Within r2SCAN with independent particles and HSE06's gap, where absorption reaches 1 per μm, Sr3Si2As4 (C2/c, no. 15) (gap: HSE06, wavelength: 589, thickness: 500) (remark: 0.37 eV above the gap) is found to have a photon energy at which absorption reaches 1 per μm of 1.91 eV. Within r2SCANh, Rb2Mo(O2)4 (P21/c) is found to have a volume of 16 Å³/atom. Within HSEsol, ordered ZnTe0.25S0.75 (Pmn2_1, no. 31) is found to have a computed least direct gap of 2.81 eV, a computed band gap with spin-orbit coupling of 2.71 eV, a density of 4.74 g/cm³ and an energy above competing phases of 34 meV/atom. ScZr4N5 (I4/m) was studied in r2SCAN, where its energy of formation equals -2.0 eV/atom. Within r2SCAN, epsilon-tricobalt nitride is found to have a bulk modulus of 203 GPa. TaMo8 (I4/mmm, no. 139) was studied in the Boltzmann equation for a metal (on r2SCAN's electron-phonon coupling, with PBEsol's spin-orbit correction), where its mean free path of electrons at 300 K equals 14.2 nm, its phonon-limited resistivity at 300 K equals 6.59 μΩ cm, its resistivity at 300 K of a square wire 8 nm wide in r2SCAN, with any correction for spin-orbit coupling equals 14.4 μΩ cm, its Drude lifetime of the electrons at 300 K in r2SCAN, with any correction for spin-orbit coupling equals 15.1 fs, its ratio of the highest to the lowest resistivity by direction in r2SCAN, with any correction for spin-orbit coupling equals 1.17 and its phonon-limited resistivity at 300 K along the best direction in r2SCAN, with any correction for spin-orbit coupling equals 5.97 μΩ cm. The (11-2) surface of MgGaF5 (C2/c, no. 15) was studied in r2SCAN, where its surface energy equals 0.5 J/m2. SrMg2O3 (Immm, no. 71) (temperature: 300, mass of: Mg, mass: 65.4) was studied in Boltzmann equation in PET-MAD, on a structure that the potential relaxed and DFT didn't, with Mg's mass set to 65.4, where its mean lattice thermal conductivity at 300 K by the Boltzmann equation in a learned potential, with one element's mass changed equals 8.15 W/(m K), its lattice thermal conductivity in its best direction at 300 K by the Boltzmann equation in a learned potential, with one element's mass changed equals 9.80 W/(m K), its lattice thermal conductivity in its worst direction at 300 K by the Boltzmann equation in a learned potential, with one element's mass changed equals 6.74 W/(m K), its ratio of the best direction's lattice thermal conductivity to the worst's at 300 K by the Boltzmann equation in a learned potential, with one element's mass changed equals 1.45, its mean lattice thermal conductivity with one isotope of each element at 300 K by the Boltzmann equation in a learned potential, with one element's mass changed equals 8.28 W/(m K) and its mean width of the phonons, as a share of their frequency, at 300 K by the Boltzmann equation in a learned potential, with one element's mass changed equals 2.19 %. The (111) surface of GeS2 (germanium disulphide) (Fdd2, no. 43) was studied in r2SCAN, where its surface energy equals 0.2 J/m2. Cu2CdSiSe3S (Cm, no. 8) was studied in r2SCAN, where its lattice thermal conductivity in its best direction at 300 K by the Boltzmann equation in r2SCAN equals 3.51 W/(m K). zinc aluminate spinel (Fd-3m, no. 227) was studied in HSE06, where its lattice thermal conductivity in its best direction at 300 K by the Boltzmann equation in HSE06 equals 29.45 W/(m K). Cu2SiS3 (Cmc2_1, no. 36) was studied in AMSET without the carriers' screening of phonons (r2SCAN's bands fitted to HSE06's, with spin-orbit coupling), where its mobility of holes at 600 K by AMSET equals 34 cm²/(V s), its peak power factor with holes at 600 K by AMSET equals 13.9 μW/(cm K²), its Seebeck coefficient with 10¹⁹ holes per cm³ at 600 K by AMSET equals 409 μV/K, its peak figure of merit with holes at 600 K for an assumed lattice equals 0.61, its mobility of holes at 600 K by AMSET along the second-best axis equals 33 cm²/(V s) and its rate at which polar phonons scatter holes in the pure crystal at 600 K equals 54.7 per ps.